Task: estimate the ωB97M-V//ωB97X-D3(BJ) result for formation of the TaO(NH2)⁻ product ion from gas-phase TaO(NH2)2⁻ by NH2 loss (remark: not checked against measurements).
Answer: ΔE_diss(0 K) 4.38 eV

Task: estimate the ωB97M-V//ωB97X-D3(BJ) result for the gas-phase dissociation In(tBu)3⁺ → In(tBu)2⁺ + tBu (remark: not checked against measurements).
Answer: ΔE_diss(0 K) 0.83 eV

Task: estimate the ωB97M-V//ωB97X-D3(BJ) result for the gas-phase dissociation CH2(SiMe3)2⁺ → (CH3)3SiCH2Si(CH2)(CH3)2 + H⁺ (parent molecule: bis(trimethylsilyl)methane) (remark: not checked against measurements).
Answer: ΔE_diss(0 K) 9.02 eV

Task: estimate the ωB97M-V//ωB97X-D3(BJ) result for the gas-phase dissociation GaCl(OH)2⁺ → GaCl(OH) + OH⁺ (remark: not checked against measurements).
Answer: ΔE_diss(0 K) 6.19 eV

Q: What does ωB97M-V//ωB97X-D3(BJ) give for the gas-phase dissociation MoCp(CO)⁻ → MoCp⁻ + CO (remark: not checked against measurements; a ground state's spin is unsure)?
A: The ΔE_diss(0 K) is 1.86 eV.

Task: estimate the ωB97M-V//ωB97X-D3(BJ) result for gas-phase bond cleavage in IrFCl3⁻ yielding IrFCl2 + Cl⁻ (remark: not checked against measurements).
Answer: ΔE_diss(0 K) 3.37 eV

Task: estimate the ωB97M-V//ωB97X-D3(BJ) result for gas-phase decomposition of the Ge(GeH3)Cl3⁻ anion to GeH3⁻ and neutral GeCl3 (remark: not checked against measurements).
Answer: ΔE_diss(0 K) 2.66 eV

Q: What does ωB97M-V//ωB97X-D3(BJ) give for the gas-phase dissociation MoCl4(NEtMe)⁻ → MoCl3(NEtMe) + Cl⁻ (remark: not checked against measurements)?
A: The ΔE_diss(0 K) is 2.31 eV.

Q: What does ωB97M-V//ωB97X-D3(BJ) give for the gas-phase dissociation SiH2(NHtBu)⁻ → SiH2 + NHtBu⁻ (remark: not checked against measurements)?
A: The ΔE_diss(0 K) is 3.55 eV.

Q: What does ωB97M-V//ωB97X-D3(BJ) give for the dissociation of PtO(OH)2⁺ into PtO(OH)⁺ and OH in the gas phase (remark: not checked against measurements; unsure, as CCSD(T) disagrees)?
A: The ΔE_diss(0 K) is 2.68 eV.

Task: estimate the ωB97M-V//ωB97X-D3(BJ) result for the gas-phase dissociation SiCl3(OSiMe3)⁺ → SiCl3 + OSiMe3⁺ (rearranged) (remark: not checked against measurements).
Answer: ΔE_diss(0 K) 2.26 eV

Task: estimate the ωB97M-V//ωB97X-D3(BJ) result for the gas-phase dissociation Te(vinyl)Cl⁻ → TeCl⁻ + C2H3 (remark: not checked against measurements).
Answer: ΔE_diss(0 K) 1.90 eV

Task: estimate the ωB97M-V//ωB97X-D3(BJ) result for the gas-phase dissociation NiCl(OH)⁻ → NiCl + OH⁻ (remark: not checked against measurements; an electronic state is unsure).
Answer: ΔE_diss(0 K) 4.18 eV

Task: estimate the ωB97M-V//ωB97X-D3(BJ) result for gas-phase bond cleavage in MgClI⁻ yielding MgI + Cl⁻ (remark: not checked against measurements).
Answer: ΔE_diss(0 K) 2.27 eV

Task: estimate the ωB97M-V//ωB97X-D3(BJ) result for the gas-phase dissociation AlCl(OMe)⁻ → Al(OMe) + Cl⁻ (remark: not checked against measurements).
Answer: ΔE_diss(0 K) 1.28 eV

Q: What does ωB97M-V//ωB97X-D3(BJ) give for the gas-phase dissociation MeSO3H⁻ (in loosely held pieces) → CH3SO3⁻ + H (parent molecule: methanesulfonic acid) (remark: not checked against measurements)?
A: The ΔE_diss(0 K) is 0.33 eV.